Calculated properties

Y-Rh-Pt-Sn compound Y3Rh2PtSn3 (space group P-62m, no. 189)
functional: DFT (r2SCAN)
DOS at the Fermi level (SOC included): 0.51 per eV per atom

Ba-Rh-Bi compound BaRhBi (space group C2/m, no. 12)
functional: r2SCAN+rVV10
C46: 8.6 GPa

Al1 Be1 Cl1 Na4 O12 Si4 (space group I-4, no. 82)
functional: DFT (r2SCAN)
electron effective mass: 0.52 m_0

AgBi2Cl8 (silver bismuth chloride) (space group P-1, no. 2)
functional: r2SCAN+rVV10
average spin moment per Ag atom including induced moments: 1 μB

Ca-Ir-Ga compound Ca2IrGa6 (space group C2/m, no. 12)
functional: DFT (r2SCAN)
number of electrons in occupied 5d states per Ir atom: 8.1
mean energy of the filled iridium 5d states measured from the Fermi level: -2.76 eV
number of electrons in occupied 4s states per Ga atom: 1.2
mean energy of the filled gallium 4s states measured from the Fermi level: -6.30 eV
number of electrons in occupied 4p states per Ga atom: 2.3
mean energy of the filled gallium 4p states measured from the Fermi level: -3.36 eV

Sr2InIrO6 (space group P21/c)
functional: DFT (r2SCAN)
number of electrons in occupied 5s states per In atom: 0.5
centre of gravity of the occupied In 5s states with respect to the top of the valence band: -6.96 eV
number of electrons in occupied 5p states per In atom: 0.7
centre of gravity of the occupied In 5p states with respect to the top of the valence band: -4.90 eV
number of electrons in occupied 5d states per Ir atom: 6.3
centre of gravity of the occupied Ir 5d states with respect to the top of the valence band: -4.53 eV

Sr2Pt3ZnGe4 (space group P-4m2)
functional: DFT (r2SCAN)
volume per atom: 20 Å³/atom

Ge2 S3 Sc6 Te1 (space group C2/m, no. 12)
functional: DFT (r2SCAN)
remark: metallic, and in good metals electrons carry most of the heat
bulk/shear modulus ratio: 1.50
compressional wave velocity: 6.03 km/s
speed of sound (transverse waves): 3.58 km/s
Debye-averaged speed of sound: 3.97 km/s
Debye temperature TD: 434 K
κL,min: 0.99 W m-1 K-1

NaSr2TcH6 (sodium strontium technetium hydride) (space group Fm-3m, no. 225)
functional: DFT (r2SCAN)
minimum technetium–hydrogen bond distance d_min: 1.79 Å
minimum sodium–hydrogen bond distance d_min: 2.13 Å
minimum strontium–hydrogen bond distance d_min: 2.78 Å

K5 P1 Po1 (space group P4/mmm, no. 123)
functional: r2SCAN+rVV10
number of electrons in occupied 3p states per K atom: 6.0
centre of gravity of the occupied K 3p states with respect to the top of the valence band: -14.90 eV
number of electrons in occupied 3p states per P atom: 4.8
centre of gravity of the occupied P 3p states with respect to the top of the valence band: -0.32 eV
number of electrons in occupied 6p states per Po atom: 5.3
centre of gravity of the occupied Po 6p states with respect to the top of the valence band: -2.06 eV

C18H20Cd2N10O12 (space group P-1, no. 2)
functional: r2SCAN+rVV10
electron DOS effective mass: 19 m_0
effective density of states for electrons at T = 300 K: 2.1e+21 cm⁻³
energy separation to the next conduction band: 0.03 eV
mh: 5.8 m_0
valence band DOS mass: 7.8 m_0
effective valence band density of states (300 K): 5.5e+20 cm⁻³

Ca2LaUO6 (space group Pc)
functional: r2SCAN+U
U-projected spin moment magnitude from a calculation with spin-orbit coupling: 0.82 μB
net spin magnetisation including spin-orbit coupling: 0.95 μB per formula unit